Calculated properties

crystal; functional; remark; total thermal conductivity (300 K) [W/(m·K)]; κel(300 K) [W/(m·K)]; lattice thermal conductivity at 300 K [W/(m·K)]
amorphous zirconium-copper-aluminum-nickel (47 at.% Zr, 31 at.% Cu, 13 at.% Al and 9 at.% Ni); r²SCAN; "a learned potential made the glass; this method failed its lab check"; 4.80; 4.21; 0.59
amorphous molybdenum-nickel (65 at.% Mo and 35 at.% Ni); r²SCAN; "a learned potential made the glass; this method failed its lab check"; 7.32; 6.51; 0.81
amorphous W80Ni20; r²SCAN; "a learned potential made the glass; some cells are partly ordered; this method failed its lab check"; 5.89; 5.28; 0.60
amorphous tungsten-niobium (64 at.% W and 36 at.% Nb); r²SCAN; "a learned potential made the glass; some cells are partly ordered; this method failed its lab check"; 6.61; 6.02; 0.60
non-crystalline molybdenum-zinc-nitrogen (57 at.% Mo, 19 at.% Zn and 24 at.% N); r²SCAN; "a learned potential made the glass; this method failed its lab check"; 4.44; 3.76; 0.68
non-crystalline zirconium-tantalum-silicon-nitrogen (50 at.% Zr, 10 at.% Ta, 5 at.% Si and 35 at.% N); r²SCAN; "a learned potential made the glass; this method failed its lab check"; 3.21; 2.68; 0.54
amorphous nickel-titanium-zirconium (54 at.% Ni, 27 at.% Ti and 19 at.% Zr); r²SCAN; "a learned potential made the glass; this method failed its lab check"; 4.70; 3.98; 0.72
amorphous nickel-iridium-tantalum (52 at.% Ni, 39 at.% Ir and 9 at.% Ta); r²SCAN; "a learned potential made the glass; some cells are partly ordered; this method failed its lab check"; 7.86; 7.29; 0.56
amorphous tungsten-silicon (65 at.% W and 35 at.% Si); r²SCAN; "a learned potential made the glass; this method failed its lab check"; 4.68; 4.19; 0.49
a-Zr4Ti; r²SCAN; "a learned potential made the glass; this method failed its lab check"; 5.61; 5.00; 0.62
amorphous copper-lanthanum (51 at.% Cu and 49 at.% La); r²SCAN; "a learned potential made the glass; this method failed its lab check"; 5.51; 5.22; 0.29
amorphous titanium-aluminum-phosphorus (65 at.% Ti, 17 at.% Al and 18 at.% P); r²SCAN; "a learned potential made the glass; this method failed its lab check"; 4.32; 3.51; 0.81
amorphous titanium-nickel (54 at.% Ti and 46 at.% Ni); r²SCAN; "a learned potential made the glass; some cells are partly ordered; this method failed its lab check"; 4.37; 3.53; 0.84
amorphous zirconium-tantalum-boron (60 at.% Zr, 14 at.% Ta and 26 at.% B); r²SCAN; "a learned potential made the glass; this method failed its lab check"; 4.56; 4.08; 0.48
non-crystalline W5TiB4; r²SCAN; "a learned potential made the glass; this method failed its lab check"; 4.56; 4.09; 0.48
amorphous Zr73Si27; r²SCAN; "a learned potential made the glass; this method failed its lab check"; 4.62; 4.09; 0.52
amorphous W55Mo40N5; r²SCAN; "a learned potential made the glass; some cells are partly ordered; this method failed its lab check"; 6.21; 5.60; 0.60
amorphous Mo59Nb25Ti16; r²SCAN; "a learned potential made the glass; some cells are partly ordered; this method failed its lab check"; 7.39; 6.61; 0.79
amorphous nickel-platinum-boron-phosphorus (44 at.% Ni, 31 at.% Pt, 18 at.% B and 7 at.% P); r²SCAN; "a learned potential made the glass; this method failed its lab check"; 6.59; 6.09; 0.50
amorphous zirconium-nickel (78 at.% Zr and 22 at.% Ni); r²SCAN; "a learned potential made the glass; this method failed its lab check"; 5.29; 4.67; 0.62
amorphous zirconium-tungsten-aluminum (54 at.% Zr, 28 at.% W and 18 at.% Al); r²SCAN; "a learned potential made the glass; this method failed its lab check"; 5.02; 4.56; 0.46
non-crystalline Zr5WN4; r²SCAN; "a learned potential made the glass; some cells are partly ordered; this method failed its lab check"; 3.04; 2.45; 0.59
non-crystalline nickel-boron-phosphorus (48 at.% Ni, 29 at.% B and 23 at.% P); r²SCAN; "a learned potential made the glass; this method failed its lab check"; 4.19; 3.55; 0.64